crystal & case & method & remark & core-level Zn 2p3/2 binding energy (from the vacuum level of the adsorbate-free surface, calibrated to one measured line) [eV] \\
\hline
hydroxylated wurtzite ZnO(0001), with 5.6 bridging OH per nm² & surface Zn atom (bonded to 4 O, and to Cl of the adsorbate; 1.0 Å below the adsorbate-free surface's top heavy atom) beside intact adsorbed BCl3, coverage 0.92 per nm² & PBEsol ΔSCF on r²SCAN+rVV10 geometries & its lab check passed, but had no case like this; the slab has an unscreened polarization field; the slab's own field lowers the top's lines by roughly 0.2 eV against the substrate's; its calibration, in a metal, may not carry over; at best metastable, as a reacted form is lower; a bond of the surface opens & 1024.05 \\